TiSnS₄ [C2/m], with the lattice vectors of HfSnS₄; rev-vdW-DF2; ⟨dNN⟩: 2.499 Å; mean distance between the titanium site and the 6 closest atoms: 2.482 Å
ordered AlP₀.₂₅As₀.₇₅ [Pmm2], with the lattice vectors of Ga₄PAs₃; LDA; calculated lowest direct bandgap: 1.386 eV
FePtNi [P3m1], +2% equibiaxial strain in (0001); optB86b-vdW; total magnetic moment per atom: 1.25 μB/atom
Pb₅CdSe₆ [C2/m]; WC (remark: doubtful: it includes the strain energy of another functional's geometry); formation enthalpy: -0.59 eV per atom
ordered Ta₀.₂Nb₀.₈N [R3̄m]; r2SCAN+rVV10; cell volume per atom: 10.9 Å3/atom
Zn₂AsI [R3m], +1% equibiaxial strain in (0001); PBEsol; strain-induced change in total energy: 1.749 meV/atom; avg. in-plane stress (+ = tension): 1.128 GPa
GeBi₂Se₂Te₂ [I4̄m2]; r2SCAN; a-axis lattice constant: 6.006 Å; c-axis length: 12.09 Å; ρ: 6.884 g/cc; ⟨dNN⟩: 2.948 Å
ordered AlP₀.₅As₀.₅ [Cm], with the lattice vectors of Ga₂PAs; PBE (remark: doubtful); electron band mass: 0.33 m_0